CN3Nb2Ti2 [P4/mmm], neutral antisite Nb on the Ti sublattice (next to 6 N), 32-atom supercell, referenced to the pure elements by r2SCAN+D3(BJ)-ATM → E_form 1.59 eV
HgZnSTe [P3m1], neutral Zn vacancy (site 1 of 3), 36-atom cell, from the pure elements by PET-OMat-S (machine-learned potential) → E_form 2.13 eV